Simulation summary

Task: estimate the r2SCAN result for Ca₅Au₄Mg (P4/mmm) (+1.2% uniaxial strain along [001]).
Answer: a-axis length 3.635 angstrom, lattice constant c 19.02 angstrom, theoretical density 6.690 g/cm³, mean nearest-neighbour distance 3.149 angstrom, shortest Au nearest-neighbour distance 3.086 angstrom and maximum distance from Au to its first-shell neighbors 3.163 angstrom

Q: What does PBEsol give for Hf2TiBi (Cmcm)?
A: The a-axis length is 4.208 angstrom, the lattice constant b is 19.57 angstrom, the lattice constant c is 4.232 angstrom, the theoretical density is 11.70 g/cm³ and the mean nearest-neighbour distance is 2.908 angstrom.

Task: estimate the r2SCAN+rVV10 result for Ir₂I₅Br (Cm).
Answer: a-axis length 6.797 angstrom, lattice constant b 11.61 angstrom, lattice constant c 6.803 angstrom, theoretical density 7.162 g/cm³, mean nearest-neighbour distance 2.615 angstrom and lattice angle β of the conventional cell 108.3 deg

Q: What does HSE06 give for Tl₂ZnF₄ (I4/mmm)?
A: The a-axis length is 4.151 angstrom, the lattice constant c is 14.19 angstrom, the theoretical density is 7.473 g/cm³, the mean nearest-neighbour distance is 2.293 angstrom, the shortest Tl nearest-neighbour distance is 2.936 angstrom and the maximum distance from Tl to its first-shell neighbors is 2.998 angstrom.
As measured, it has a = 4.105, c = 14.1 Å (K2NiF4 type).

Q: What does r2SCAN give for BaCaRu₂O₆ (Pmn2₁) (at 5 GPa)?
A: The a-axis length is 7.785 angstrom, the lattice constant b is 5.535 angstrom, the lattice constant c is 5.510 angstrom, the theoretical density is 6.652 g/cm³, the mean nearest-neighbour distance is 2.071 angstrom and the shortest Ba nearest-neighbour distance is 2.530 angstrom.

Q: What does r2SCAN give for SrLa₂Cu₃Ag₃ (P6̄2m) (+0.8% uniaxial strain along [11-20])?
A: The a-axis length is 7.836 angstrom, the lattice constant c is 3.921 angstrom, the theoretical density is 6.961 g/cm³, the mean nearest-neighbour distance is 2.810 angstrom, the shortest La nearest-neighbour distance is 3.240 angstrom and the maximum distance from La to its first-shell neighbors is 3.294 angstrom.

Q: What does HSE06 give for InAl₄As₄Sb (I4̄m2) (+0.8% biaxial strain in the (001) plane)?
A: The a-axis length is 4.174 angstrom, the lattice constant c is 29.07 angstrom, the theoretical density is 4.224 g/cm³, the mean nearest-neighbour distance is 2.516 angstrom, the shortest In nearest-neighbour distance is 2.623 angstrom and the maximum distance from In to its first-shell neighbors is 2.623 angstrom.

Q: What does r2SCAN give for Ag₅SbS₄ (C2/m) (+2% uniaxial strain along [100])?
A: The a-axis length is 16.37 angstrom, the lattice constant b is 3.888 angstrom, the lattice constant c is 6.540 angstrom, the theoretical density is 6.491 g/cm³, the mean nearest-neighbour distance is 2.586 angstrom and the shortest S nearest-neighbour distance is 2.514 angstrom.
As measured, unstrained Ag5SbS4 (stephanite, Cmc21) has a density of 6.26 g/cm³.